Simulation summary

Calculations on the reaction O-ZnCl* + H2O → O-Zn(OH)* + HCl (co-reactant's ligand exchange; following O-H* + ZnCl2 → O-ZnCl* + HCl; the grafted Zn is bonded to one O and one OH of the surface) on wurtzite-type ZnO(0001) with a hydroxyl coverage of 5.6 bridging OH per nm² (periodic cell with a 1.08 nm² cross section) with RPBE//r2SCAN+rVV10 (remark: not checked against measurements; includes a rearrangement of the surface; the polar slab has an unscreened field; the reference surface relaxed to a lower form; the surface rearranged as it relaxed) yield a binding energy of the reactant to the surface (negative if bound) of -0.81 eV.
With HSE06-D3(BJ)//r2SCAN+rVV10 with a CCSD(T) cluster correction, we obtain for the etch step (*O)3Si(OH) + H2O(g) → (*O)2Si(OH)2 + *OH (H2O breaking the Si-O back bond, with a neighbouring group of the surface as the proton's relay) on (101) face of α-cristobalite SiO$_2$ carrying 4.9 NH$_2$ per nm² (periodic slab with a lateral area of 1.63 nm²) (remark: not checked against measurements; the surface is metastable, as it has a lower form) an adsorption energy ΔE$_{ads}$ of the unreacted species (more negative = more strongly bound) of -0.51 eV and an energy of the product state with respect to the non-interacting reactants of 0.10 eV.
With r2SCAN+rVV10, we obtain for the etch step NF3(g) → F (on 1 Ru) + NF2 (on 1 Ru) (NF3 breaking its N-F bond) on bare RuO$_2$(110) surface (lateral cell area of 1.18 nm²) (remark: not checked against measurements; r2SCAN+rVV10's magnetism here may be an artefact) an adsorption energy E$_{ads}$ prior to reaction, with negative values for exothermic adsorption of -0.82 eV and a reaction energy ΔE$_r$ from the isolated reactants to the product of -2.82 eV.
With ωB97M-V//r2SCAN+rVV10, we obtain for the etch step (*Ge)3GeBr + H2O(g) → (*Ge)3Ge(OH) + HBr(g) (H2O replacing Br) on Br-terminated Ge(111) with one Br per top-layer Ge atom (lateral cell area of 1.25 nm²) (remark: not checked against measurements) an adsorption energy E$_{ads}$ prior to reaction, with negative values for exothermic adsorption of -0.13 eV, an E$_{rxn}$, isolated reactants to isolated products of 0.74 eV, a reaction energy to the adsorbed products, referenced to the separated reactants, excluding desorption of 0.44 eV and a reaction energy of the product desorption step of 0.29 eV.